Calculated properties

Within HSE06 hybrid DFT, a Br_S center (4-fold site) in lacunar spinel V4AlS8 (No. 216) (substitution level 1/16) (remark: doubtful: the cell isn't fully relaxed) is found to have an average DOS within approximately ±0.4 eV of the Fermi level of 0.045 states/eV per atom, a spin polarization near EF of 47.23 %, a M_tot per cell of 13 Bohr magnetons and a max. atomic spin moment ms of 2.033 Bohr magnetons.
Hf3CdHg2Ga6 (No. 12) was studied in r2SCAN meta-GGA, where its average DOS within approximately ±0.4 eV of the Fermi level equals 0.307 states/eV per atom and its mixing enthalpy with respect to P4/mmm HfHgGa2 and P4/mmm HfCdGa2 equals -0.216 meV atom⁻¹.
A Li_Zr center (3-fold site) in hexagonal zirconium monoxide (No. 189) (substitution level 1/18) was studied in r2SCAN+rVV10, where its average DOS within approximately ±0.4 eV of the Fermi level equals 0.237 states/eV per atom.
A Sb_Ge center in Hf3GeN2 (No. 194) (doped with 16.7% antimony) was studied in GGA-PBEsol, where its average DOS within approximately ±0.4 eV of the Fermi level equals 0.312 states/eV per atom.